First-principles data

Task: estimate the HSE result for a V_O centre in the near-interface region of the SiO2/4H-SiC(1-100) system (z = 3.2 Å into a-SiO2 (z = 0 at interface 2), bonding neighbors: 2 Si) (remark: one site in one model; one charge is only metastable; this method missed its lab check; includes rebonding).
Answer: Franck–Condon level for +1 → 0 above the valence band top of 4H-SiC 2.00 eV, lattice relaxation energy following the vertical +1 → 0 transition 2.47 eV and mass-weighted structural difference between the equilibrium geometries in charge states +1 and 0 6.6 amu^½ Å